DFT results

[phonons at Γ and the response to a field (r2SCAN+rVV10)] PdGeS3 (Pmma), temperature: 300, bands: hse06, carriers: holes, doping: 19: static permittivity, as AMSET was given it = 9.0, polar phonon's effective energy = 25 meV
[phonons at Γ and the response to a field (r2SCAN+rVV10)] ScAgSe2 (R-3m), temperature: 600, bands: hse06, carriers: electrons, doping: 19: static permittivity, as AMSET was given it = 24.9, polar phonon's effective energy = 25 meV
[phonons at Γ and the response to a field (r2SCAN)] PdBe2S3 (P-4m2): static permittivity, as AMSET was given it = 9.2, polar phonon's effective energy = 44 meV
[phonons at Γ and the response to a field (r2SCAN)] MgLi6O4 (P42/nmc), temperature: 300, bands: hse06, carriers: holes, doping: 19: static permittivity, as AMSET was given it = 7.7, polar phonon's effective energy = 76 meV
[phonons at Γ and the response to a field (r2SCAN+rVV10)] InK2Sb2 (Pnma), temperature: 300, carriers: electrons, doping: 19: static permittivity, as AMSET was given it = 12.0, polar phonon's effective energy = 12 meV
[phonons at Γ and the response to a field (r2SCAN+rVV10)] InSCl (P21/m), temperature: 300, bands: hse06, carriers: electrons, doping: 19: static permittivity, as AMSET was given it = 12.0, polar phonon's effective energy = 26 meV
[phonons at Γ and the response to a field (r2SCAN+rVV10)] PdPt2S6 (P21/c), temperature: 300, bands: hse06, carriers: holes, doping: 19: static permittivity, as AMSET was given it = 10.8, polar phonon's effective energy = 27 meV
[phonons at Γ and the response to a field (r2SCAN)] zinc blende GaN, temperature: 300, bands: hse06, carriers: electrons, doping: 19: static permittivity, as AMSET was given it = 9.9, polar phonon's effective energy = 91 meV
[phonons at Γ and the response to a field (r2SCAN+rVV10)] tetragonal TiPbO3, temperature: 300, carriers: holes, doping: 19: static permittivity, as AMSET was given it = 69.0, polar phonon's effective energy = 62 meV
[phonons at Γ and the response to a field (r2SCAN)] MgBa3GeN4 (Pnna): static permittivity, as AMSET was given it = 22.4, polar phonon's effective energy = 37 meV
[phonons at Γ and the response to a field (r2SCAN)] α-TeO2 (P41212), temperature: 300, bands: hse06, carriers: holes, doping: 19: static permittivity, as AMSET was given it = 21.2, polar phonon's effective energy = 50 meV
[phonons at Γ and the response to a field (r2SCAN)] Be2CuBS4 (I-4), temperature: 300, bands: hse06, carriers: holes, doping: 19: static permittivity, as AMSET was given it = 8.2, polar phonon's effective energy = 75 meV
[phonons at Γ and the response to a field (r2SCAN)] BiYBr6 (P312), temperature: 300, bands: hse06, carriers: holes, doping: 19: static permittivity, as AMSET was given it = 7.9, polar phonon's effective energy = 22 meV
[phonons at Γ and the response to a field (r2SCAN+rVV10)] NbTlCl6 (R-3), temperature: 300, bands: hse06, carriers: holes, doping: 19: static permittivity, as AMSET was given it = 23.1, polar phonon's effective energy = 12 meV